First-principles data

auricupride (Cu3Au), (111) face, film thickness 11.0 Å by DFT-PBE => average nearest-neighbor distance ⟨dNN⟩ 2.639 Å, geometric slab thickness excluding atomic radii 8.842 Å, shortest interatomic contact 2.599 Å